First-principles data

[r²SCAN] a regular O atom near the interface of amorphous Al2O3 on amorphous InGaZnO4, 2.4 Å into the amorphous InGaZnO4 from interface 1, total charge +1, reaction: O-H → H on another O, sought towards the channel's middle (remark: one path at one site in one model; may include a change elsewhere in the stack; an end point may not be fully relaxed; not checked against measurements): activation energy of the forward reaction = 0.16 eV
[ωB97M-V//ωB97X-D3(BJ)] the gas-phase dissociative ionization e⁻ + GeCl2(OH2) → GeCl2 + H2O⁺ + 2 e⁻ (remark: not checked against measurements): minimum energy thermochemically required for the reaction at 0 K = 13.03 eV
[PBE0-D3(BJ)//ωB97X-D3(BJ)] gaseous ReO(NH2), name: amidooxorhenium (remark: the singlet is spin-contaminated, so the true gap is probably about twice this): singlet–triplet electronic energy gap (E_S − E_T) = 0.31 eV
[ωB97M-V/SMD//B3LYP-D4] the second transition state in the aqueous cleavage of the Si-Si bond of Si(OH)3-SiH3 (a cluster model of silicon) by water (helped by HF), 3 further explicit waters, etchant at 1 mol/L, associative path; at this point: Si-Si breaks and 5 H transfers: Wiberg bond order between the central Si and the leaving Si = 0.29, net atomic charge of the silicon centre from intrinsic atomic orbitals = 1.84 e, intrinsic atomic orbital (IAO) charge of the departing silicon = -0.23 e
[transition-state theory on rev-vdW-DF2//r2SCAN+rVV10] non-crystalline Ta2O5 with 4.7 surface OH groups per square nanometer, reaction O-H* + Ru(tmm)(CO)3 → O-Ru(CO)3(tmm·H)* (Ru(tmm)(CO)3 = tricarbonyl(trimethylenemethane)ruthenium) at a full inhibitor layer of acetylacetone (enol) (bound by Hacac + OH* → C5H7O2* + H2O; 3.1 per nm²), 10 Pa gas pressure, 1.27 nm² cell (remark: not checked against measurements; one patch of a glass that a learned potential made; the slab has a lower form; with estimated vibrations): Arrhenius activation energy for reaction from the adsorbed state (250 °C) = 1.80 eV, decadic logarithm of the rate coefficient in s⁻¹ for reaction out of the adsorbed state at 250 °C = -4.4, log10 of the rate constant of the reverse reaction in s⁻¹ at 250 °C = 4.9, log10 of forward reaction events per site per second at 250 °C, disregarding the reverse reaction = -12.8
[HSE] bixbyite In2O3 (space group Ia-3), interstitial W (remark: this charge state isn't settled): minimum W–O interatomic distance in charge state +6 = 1.86 angstrom, minimum W–O interatomic distance in charge state +5 = 1.90 angstrom, minimum W–O interatomic distance in charge state +4 = 1.85 angstrom, minimum W–O interatomic distance in charge state +3 = 1.95 angstrom
[ωB97M-V/SMD//B3LYP-D4] second intermediate in the aqueous cleavage of the Si-H bond of Si(OSiH3)3-H (a cluster model of silicon's native oxide) by OH⁻, 3 further explicit waters, etchant at 1 mol/L, associative path; at this point: with the bond broken and a new group on the center: net atomic charge of the silicon centre from intrinsic atomic orbitals = 1.93 e, intrinsic atomic orbital (IAO) charge of the departing hydrogen = -0.56 e
[B3LYP-D4/C-PCM with no outer waters] [VO(C6H5O2)(OH)(H2O)2]⁺(aq), distorted octahedral, singlet, ligand bound by 1 phenolic O and 1 phenolic OH, protonated at coordinated phenolic O; ligand, in any protonation state: catecholate: highest ν_harm = 3802 cm⁻¹